Simulation summary

clean 2×1-reconstructed Si(001) surface, band of the bend of SiH bonded to three Si (2 modes per cell) at the reacting site after the step NH3(g) → NH2* + H* (at the two atoms of one dimer (bare Si and bare Si)), 2.4 nm² cell by r2SCAN+rVV10 (remark: the product may have lower forms) => harmonic wavenumber (intensity-weighted mean) 619 cm-1, harmonic wavenumber with D in place of H 456 cm-1
amorphous SiO2 with 4.1 OH per nm², band of the O-H stretch of weakly hydrogen-bonded OH bonded to Si (2 modes per cell) at the reacting site before the step O-H* + O-HfCl3* → (O)2HfCl2* + HCl (earlier: HfCl4 binds at O-H and loses Cl as HCl), 1.5 nm² cell by rev-vdW-DF2 (remark: such values missed their lab check in r2SCAN+rVV10; one small patch, and a learned potential made the glass) => harmonic wavenumber (intensity-weighted mean) 3594 cm-1